First-principles data

- GdPdAl in P-62m: DFT (PBEsol) magnetic moment 2.38 μB/atom
- Sr2BaBN3 in P4/mmm: DFT (PBEsol) cell volume per atom 18.6 Å³/atom
- chalcopyrite In₀.₅Ga₀.₅Sb (110), film 8.9 angstroms in thickness: HSE03 valence band maximum below the vacuum level 4.80 eV
- SrFeO₂Cl (010) in C2/m, film 7.8 angstroms in thickness: DFT (PBEsol) (remark: not the ground state) valence band maximum below the vacuum level 3.75 eV
- RbNa₂Au₃Bi₂ in R3̄m, barium atom occupying a rubidium lattice site, 1-in-4 replacement: HSE06 hybrid DFT calculated largest energy gap near the Fermi level 0.251 eV, calculated energy separation between the highest filled and lowest empty states 0.000 eV
- Ba₅Sr₂, slab model of the (112̄0) surface, thickness ≈ 10 Å, indexed as {110} in the underlying cubic cell, La substituted for the outermost Ba: DFT (PBEsol) E_vac − EF 2.84 eV
- Ag₂GeS₂Te in Imm2: r2SCAN meta-GGA cell length a 4.138 Å, cell parameter along the b axis 12.02 Å, lattice parameter c 6.101 Å
- Ti3CrRu4 in P4/mmm: HSEsol calculated energy band gap 0.00 eV
- Pt₅Cu (100) in C2/m, film 17.4 angstroms in thickness: MS1 N(E) within ~0.2 eV of EF 1.196 states/eV per atom
- ordered Zr₀.₅Ti₁.₅CuAu₃ in I4mm: PET-OMat-S (machine-learned potential) formation enthalpy -0.41 eV/atom
- MnGaAl in P4₂/mmc, neutral antisite gallium on the manganese sublattice, cell size N_atoms = 24: r2SCAN meta-GGA average outward relaxation of the first-neighbor shell around the defect 0.050 Å, maximum host-atom displacement 0.095 Å
- CaCu2O3 in Pmmn, (100) surface, 6.1 Å film: DFT (PBEsol) surface energy per unit area 0.82 J m⁻²